Calculated properties

compound & system & method & remark & binding energy per atom relative to isolated adatoms (positive = bound) [eV] \\
\hline
a 3-atom Ti cluster on hydroxylated α-Al2O3(0001), with 15.3 bridging OH per nm² & lowest form found, including any reaction with the surface & rev-vdW-DF2 & the same calculation in r2SCAN+rVV10 missed its lab check; includes the adatoms' reaction with the surface's H; it reacts with the surface, and a lower structure may well be missing & -1.13 \\